Computed values

We ran r2SCAN meta-GGA on TbCu₂Ge₂ (I4/mmm) and found that its formation energy per atom is -0.6 eV/atom.
When TlUSe2F (P21/m) is calculated with r2SCAN+rVV10, the formation energy per atom is -1.8 eV/atom.